* CdZnTe2 (space group P3m1, trigonal), (10-12) face, outermost layer half a plane of Te, subsurface Cd, from the bulk band edges: HSE06 electron affinity 4.17 eV
* Pb4Zr3TiO12 (PZT 75/25) (space group I4mm, tetragonal), missing O atom (VO), defect on 8d at 0.24, 0, 0.82, under the growth conditions where it forms most easily: r²SCAN with HSE06 band edges (remark: further charges may be stable; The perfect crystal gains by a distortion that a defect or a carrier set off in the larger supercell, so it is probably unstable at 0 K, and these numbers are for the undistorted form) formation energy with Fermi level at valence band top (charge +2) -3.07 eV, formation energy with Fermi level at valence band top (charge 0) 2.27 eV
* Sr2Cu2HfS5 (space group C2/m, monoclinic): r²SCAN formation energy -1.63 eV per atom
* CeCuSb2 (space group P4/nmm, tetragonal), (100) face, outermost layer CeCuSb2, subsurface CeCuSb2: r²SCAN outer atoms move out from slab middle (Cu) -0.49 Å, outer atoms move out from slab middle (Ce) -0.17 Å
* alpha-tin(II) oxide (space group P4/nmm, tetragonal), N–vacancy complex (NO–VO): r²SCAN lowest energy found relative to the nearest pair (charge +1, 3.81 Å apart) 0.12 eV, lowest energy found relative to the nearest pair (charge +1, 4.94 Å apart) 0.37 eV
* polar orthorhombic hafnium(IV) oxide, migration of the As interstitial, q=-1: r²SCAN migration barrier (along [1 0 0]) 0.56 eV, upper bound on the migration barrier (within the (0 1 0) plane) 1.27 eV, upper bound on the migration barrier (in all three dimensions) 2.08 eV
* SbO(SO4) (space group P-1), (001) surface, ending in half a plane of Sb over O: r²SCAN outer atoms move out from slab middle (Sb) -0.26 Å
* GaAs (gallium monoarsenide), Ga–vacancy complex (GaAs–VAs): r²SCAN (remark: Ga_As–v_As can rearrange into a lower defect; v_As can rearrange into a lower defect) binding energy (positive if they attract) (Ga_As(+1) + v_As(+1) → Ga_As–v_As(+2)) 0.49 eV, binding energy (positive if they attract) (Ga_As(0) + v_As(+1) → Ga_As–v_As(+1)) 0.59 eV, binding energy (positive if they attract) (Ga_As(-1) + v_As(+1) → Ga_As–v_As(0)) 0.66 eV, binding energy (positive if they attract) (Ga_As(-2) + v_As(+1) → Ga_As–v_As(-1)) 0.86 eV